Calculated properties

## (110) face of zinc-blende ZnS covered with one H2S per outermost zinc atom, with one in three molecules dissociated into SH and H, band of the S-H stretch of weakly hydrogen-bonded SH2 bonded to Zn (the 2nd highest in wavenumber of 4 such; one mode per cell), cell area 1.2 nm²
r2SCAN+rVV10 results
remark: rough for a hydrogen-bonded group
anharmonic wavenumber (Morse estimate): 2249 cm-1

## AlN (aluminum nitride), Tc_Al, spin state with total moment 0 μB for defect charge 0 and 1 μB for defect charge -1, metastable form of the defect at charge -1
HISS results
remark: such values missed their lab check
relaxation energy (charge 0, from the geometry of charge -1): 0.86 eV
Huang Rhys factor (charge 0, from the geometry of charge -1): 12
effective phonon energy (charge 0, along the 0/-1 configuration coordinate): 68 meV
relaxation energy (charge -1, from the geometry of charge 0): 0.83 eV
Huang Rhys factor (charge -1, from the geometry of charge 0): 12
effective phonon energy (charge -1, along the 0/-1 configuration coordinate): 63 meV

## gaseous SnCl3(OiPr), name: trichloro(isopropoxo)tin
G0W0@ωB97X-D3(BJ)//ωB97X-D3(BJ) results
remark: not checked against measurements
binding energy of occupied level 2 (counted from the highest, with levels of like energy grouped): 11.4 eV
binding energy of occupied level 3 (counted from the highest, with levels of like energy grouped): 12.2 eV
binding energy of occupied level 4 (counted from the highest, with levels of like energy grouped): 12.5 eV
binding energy of occupied level 5 (counted from the highest, with levels of like energy grouped): 12.7 eV
binding energy of occupied level 6 (counted from the highest, with levels of like energy grouped): 13.3 eV
binding energy of occupied level 7 (counted from the highest, with levels of like energy grouped): 13.7 eV

## wurtzite ZnO [P63mc], Ag on Zn's site next to Al on Zn's site, charge +1, spin 1/2, about C1 symmetry, nucleus: Zn with 4 O at 1.95 to 2.03 Å, 3.35 Å from the atom with the most spin
HSE results
remark: the isotropic part lacks core polarization
isotropic ⁶⁷Zn hyperfine coupling a: -8.10 MHz
axial ⁶⁷Zn hyperfine coupling b (A∥ = a + 2b): -0.95 MHz

## the aqueous cleavage of the Ge-O bond of Ge(OH)3-OSiH3 (a cluster model of SiGe's oxide) by oxalic acid, 3 further explicit waters, etchant at 1 mol/L, an alternative to the lowest path found, associative path
ωB97M-V/SMD//B3LYP-D4 results
remark: this method missed its lab check
Gibbs energy barrier at 25 °C (largest rise from the reactants or any minimum reached first): 50.3 kJ/mol

## gaseous CuOI
PBE0-D3(BJ)//ωB97X-D3(BJ) results
remark: the singlet is spin-contaminated, so the true gap may be twice this
energy of the singlet relative to the triplet: 33.2 kJ/mol

## amorphous oxide with a metal composition of In:Ga:Zn = 1:4:1, O atom (neighbours Ga at 1.80 Å (which has 4 O), Ga at 1.94 Å (4 O), Zn at 1.97 Å (5 O)), quenched structure 2, no defects, broadening of 1 eV, energy axis shifted so the ZnO peak matches experiment
r2SCAN with half a core hole results
remark: not checked against measurements; a learned potential made the glass
peak cross-section of the O K-edge absorption (1st of 3 peaks): 0.99 Mb
peak cross-section of the O K-edge absorption (2nd of 3 peaks): 0.84 Mb
peak cross-section of the O K-edge absorption (3rd of 3 peaks): 1.13 Mb

## amorphous oxide with a metal composition of In:Ga:Zn = 1:1:2, metal atom (of those within 4 Å) whose 1s level changes most at an O vacancy (charge +2)
HSE06 on r2SCAN geometries results
remark: such values missed their lab check; a learned potential made the glass; some sites include a lasting rearrangement of the glass
size of the quadrupole coupling C_Q of ⁶⁷Zn (mean over 22 sites where that is Zn): 49.0 MHz
size of the quadrupole coupling C_Q of ⁶⁷Zn (lowest of 22 sites where that is Zn): 16.0 MHz
size of the quadrupole coupling C_Q of ⁶⁷Zn (highest of 22 sites where that is Zn): 61.9 MHz
scatter (1σ) of the size of the quadrupole coupling C_Q of ⁶⁷Zn (over 22 sites where that is Zn): 10.6 MHz
size of the quadrupole coupling C_Q of ⁶⁷Zn (mean over the 18 sites where it's bonded to 3 O): 53.0 MHz
size of the quadrupole coupling C_Q of ⁶⁷Zn (mean over the 3 sites where it's bonded to 4 O): 35.7 MHz

## GaN (space group P6_3mc) doped with 6.1×10²⁰ cm⁻³ of Hf replacing 1.39% of the Ga atoms, neutral dopants in a periodic supercell, undoped r2SCAN lattice parameters, without SOC
r²SCAN results
remark: not checked against measurements
number of free electrons per dopant: 1

## GaN (gallium nitride), Os_Ga, charge 0, spin 1/2, about Cs symmetry, nucleus: N with 3 Ga at 1.92 to 1.96 Å and 1 Os at 2.05 Å, 2.05 Å from the atom with the most spin, mean of 2 alike
HSE results
principal ¹⁴N hyperfine value (smallest in size): 5.79 MHz
principal ¹⁴N hyperfine value (middle in size): 8.30 MHz
principal ¹⁴N hyperfine value (largest in size): 16.3 MHz
core-polarization part of the isotropic ¹⁴N hyperfine coupling: -1.86 MHz

## gaseous Ni(allyl)(hfac), name: (allyl)(hexafluoroacetylacetonato)nickel
r2SCAN-D4//ωB97X-D3(BJ) results
remark: not checked against measurements; the double hybrid and the other functionals disagree; this method's vertical and adiabatic electronic energies are in an impossible order, so at least one is poor
vertical ionization energy: 8.19 eV

## OsAl [Pm-3m], vacancy-mediated migration of manganese, at an Os lattice site with a paired Os vacancy, rich limits bounded by the pure elements or by spontaneously forming vacancies, no competing compounds included
optB86b-vdW on r2SCAN geometries results
remark: the same calculation in r2SCAN missed its lab check; an upper bound; diffusion in real samples may be far faster
activation energy of diffusion with equilibrium vacancies (Os-rich): 4.11 eV
activation energy of diffusion with equilibrium vacancies (Al-rich): 3.37 eV

## dissociation of cyclo[CH2CH2CH2CHCH2CH2CHCH]* into COD* and H* on the Rh(100) surface, cod: 1,5-cyclooctadiene
rev-vdW-DF2 results
remark: not checked against measurements
reaction energy (each species adsorbed separately): -0.31 eV

## gaseous [Al(NMe2)3]2, name: tris(dimethylamido)aluminium dimer
G0W0@ωB97X-D3(BJ)//ωB97X-D3(BJ) results
remark: not checked against measurements
binding energy of occupied level 20 (counted from the highest, with levels of like energy grouped): 15.8 eV
binding energy of occupied level 21 (counted from the highest, with levels of like energy grouped): 16.2 eV
binding energy of occupied level 22 (counted from the highest, with levels of like energy grouped): 16.7 eV
binding energy of occupied level 23 (counted from the highest, with levels of like energy grouped): 17.0 eV
binding energy of occupied level 24 (counted from the highest, with levels of like energy grouped): 19.6 eV
binding energy of occupied level 25 (counted from the highest, with levels of like energy grouped): 20.3 eV

## reconstruction of clean monoclinic HfO2(001) in which 2 Br were then put in place of O at 0.9 per nm², recoil ejection of Hf from the surface, out-of-plane outward kick to Hf, surface bonds 5 Hf-O and 1 Hf-Br, 1.92 Å below the highest atom, 1.06 nm² cell, T 0 K
r2SCAN+rVV10 on r2SCAN geometries results
remark: not checked against measurements
frozen-atom removal energy (to take neutral Hf far away with every atom frozen): 23.92 eV

## O vacancy with added H and F near the interface of GeO2 on Ge(001), a-GeO2 side of interface 1, d = 0.4 Å
HSE results
remark: one site in one model
net spin moment (charge state +2): 0.00 μB

## substrate-free Hf0.5Zr0.5O2 film with a thickness of 8 cation layers, cut parallel to the (101) plane of the polar Pca21 crystal, polarization along the c axis, alternating Hf/Zr layers, coverage of 5 H2O per 37 Å² on each surface
r2SCAN+rVV10 results
remark: not checked against measurements; the bare film is only metastable; some molecules are loosely bound and turn easily; sensitive to the arrangement of H
change in ionisation energy from the bare film (from the bulk band edge, mean of both faces): -0.18 eV

## SiFN(CH3)2* on Co/Si-terminated CoSi2(110)
rev-vdW-DF2 results
remark: this method missed its lab check; the surface itself rearranges
formation energy (against CH4(g), NH3(g), SiH4(g), HF(g) and H2(g)): -0.74 eV

## antiferrodistortive strontium titanate, Re_Ti, charge +2, spin 1/2, about C1 symmetry, nucleus: O with 1 Re at 1.96 Å, 1 Ti at 1.99 Å and 2 Sr at 2.73 to 2.80 Å, 1.96 Å from the atom with the most spin
r2SCAN on HSE06 geometries results
remark: some of the distortion may be the host's own
quadrupole coupling eQVzz/h of ¹⁷O: -2.75 MHz
net spin on the atom (in its Voronoi cell): 0.058 electrons

## thermal ALD of HfN on Hf/N-terminated HfN(100) from Hf(N(CH3)2)4, then N2H4, doses: 10 Pa for 2 s then 100 Pa for 10 s, with 5 s purges
a mean-field microkinetic model on rev-vdW-DF2 (worse than guessing on published processes) results
remark: this model missed its lab check; the model lacks some of a nitride's states, so a lack of growth may be false; growth from the precursor alone may be false; the model has no sink for the precursor's carbon, so any that stays limits growth; saturation is unsure, as dense layers rebuild the surface; no growth of HfN; that may be false, as this functional puts deposition too far uphill
net Hf growth per cycle (100 °C): 0.00 atoms/nm²
net N growth per cycle (100 °C): 0.00 atoms/nm²
net Hf growth per cycle (200 °C): 0.049 atoms/nm²
net N growth per cycle (200 °C): 0.066 atoms/nm²

## bare θ-TaN(0001), ending in Ta, Cl atom (bonded to 3 Ta of the surface; one of 2 alike) of reacted HfCl4 (split into Cl2Hf (on Ta) and 2 × Cl (on Ta)), adsorbate coverage of 1.12 per nm²
RPBE ΔSCF on r2SCAN+rVV10 geometries results
remark: its lab check passed, but had no case like this; the surface is metastable, as it has a lower form; other products may be lower
core-level Cl 2p3/2 binding energy (from the Fermi level, calibrated to one measured line): 200.30 eV

## chd* → cyclo[CH2CHCHCHCHCH]* + H* over molybdenum (110) precovered with 5.3 iodine atoms per nm², 1.12 nm² cell, chd: 1,3-cyclohexadiene
r2SCAN+rVV10//rev-vdW-DF2 results
remark: the same calculation in rev-vdW-DF2 missed its lab check on clean surfaces' barriers; the layer rearranges into a higher form than its reference, and a lower one may exist
activation barrier from the adsorbed reactant: 0.24 eV
energy of the transition state less that on the clean surface, both relative to the gas: 2.36 eV

## amorphous oxide with a metal composition of In:Ga:Zn = 3:1:1, O atom (bonded to 3 In and 1 Zn; 3.71 Å from the defect) at interstitial H (charge +1; as a hydroxyl; nearest metals Ga at 2.4 Å, In at 2.6 Å, In at 2.7 Å, Zn at 2.8 Å and In at 3.0 Å)
r²SCAN results
remark: such values missed their lab check; a learned potential made the glass
quadrupole coupling C_Q of ¹⁷O: 2.72 MHz
field-gradient asymmetry η: 0.56

## amorphous oxide with a metal composition of In:Ga:Zn = 3:1:2, O atom (of those within 4 Å) whose 1s level changes most at an O vacancy (charge 0)
LAK on r2SCAN geometries results
remark: such values missed their lab check; a learned potential made the glass; some sites may ionize in a larger cell; some sites include a lasting rearrangement of the glass
size of the quadrupole coupling C_Q of ¹⁷O (mean over 24 sites): 2.98 MHz
size of the quadrupole coupling C_Q of ¹⁷O (lowest of 24 sites): 0.29 MHz
size of the quadrupole coupling C_Q of ¹⁷O (highest of 24 sites): 5.73 MHz
scatter (1σ) of the size of the quadrupole coupling C_Q of ¹⁷O (over 24 sites): 1.19 MHz
size of the quadrupole coupling C_Q of ¹⁷O (mean over the 5 sites where it's bonded to 3 In and 1 Zn): 1.80 MHz
size of the quadrupole coupling C_Q of ¹⁷O (mean over the 5 sites where it's bonded to 1 In, 1 Ga and 2 Zn): 3.13 MHz

## interface diffusion of Ta along the Cu(111)‖3C-SiC(111) coincidence interface (Si-terminated 3C-SiC), periodic interface cell with 13:9 surface cells, 13.9° between the lattices, SiC strain -1.4% × -1.4%
r²SCAN results
remark: this method missed its lab check; an idealized interface
segregation energy from its most stable site in bulk Cu (negative if bound): -1.07 eV

## anatase titanium dioxide, Y_Ti, total magnetization (μB): 2 for q = +1, 1 for q = 0
HISS results
remark: the same atoms are lower as another defect; such barriers missed their lab check, and real ones can be far lower
classical capture barrier from the configuration-coordinate curves (electron capture at charge +1): 0.31 eV
Marcus capture barrier (electron capture at charge +1): 0.25 eV

## Hf0.5Zr0.5O2:La (Pca2₁, 12.5% cation-site substitution, 3.12% of O sites vacant for charge balance), epitaxially strained to the (111) plane of the polar phase at 0% biaxial strain, in its own lowest-energy orientation, single Hf14Zr14La4O62 SQS
HSE06 on r2SCAN+rVV10 geometries results
remark: not checked against measurements
computed band gap (counting any defect levels): 5.36 eV

## Cl-terminated Si0.5Ge0.5(100)-(2×1) with one Cl per dimer atom, etch step (*GeCl)(*Si)2SiCl + HCl(g) → (*GeCl)(*Si)SiCl2 + *SiH (HCl breaking the Si-Si back bond), reacting Si initially bonded to Cl (2.05 Å), Si (2.34 Å), Si (2.36 Å) and Ge (2.47 Å), breaking the 2.36 Å bond, cell area 1.22 nm²
HSE06-D3(BJ)//r2SCAN+rVV10 with a ωB97M-V cluster correction results
remark: not checked against measurements; one random arrangement of the alloy
adsorption energy before reaction (negative if bound): -0.16 eV
reaction energy (from the separated reactants to the product): -0.11 eV

## 5-atom tin nucleus on the clean GaAs(110) surface, minimum-energy surface-parallel geometry
r2SCAN+rVV10 results
remark: the flat form isn't level
shortest Sn-Sn distance within the cluster: 2.82 Å
shortest distance to a surface As atom: 2.67 Å
net Bader charge on the cluster: 1.24 e
net Hirshfeld spin moment on the cluster: 0.0 μB
adhesion energy against the free cluster frozen in this shape (positive if bound): 8.30 eV

## alpha-alumina [R-3c], Au_Al, charge +1, spin 1/2, about C1 symmetry, nucleus: O with 3 Al at 1.86 to 2.00 Å and 1 Au at 1.97 Å, 1.97 Å from the atom with the most spin
HSE results
principal ¹⁷O hyperfine value (smallest in size): -5.50 MHz
principal ¹⁷O hyperfine value (middle in size): -5.58 MHz
principal ¹⁷O hyperfine value (largest in size): -20.2 MHz
core-polarization part of the isotropic ¹⁷O hyperfine coupling: 3.38 MHz

## AbbA-BccB-AbbA-BccB-AbbA-stacked 5-layer GaSe, site letters run upward through the stack, cations lowercase and anions uppercase
optB86b-vdW results
remark: not checked against measurements; sensitive to the choice of valence shells
interlayer binding energy (per interface): 18.74 meV/Å²

## gas-phase adduct of BCl2NH2 with NH3 preceding protonolysis to BCl(NH2)2 and HCl, S = 0
PBE0-D3(BJ)//ωB97X-D3(BJ) results
remark: not checked against measurements
enthalpy at 298 K relative to the separated reactants: -39.7 kJ/mol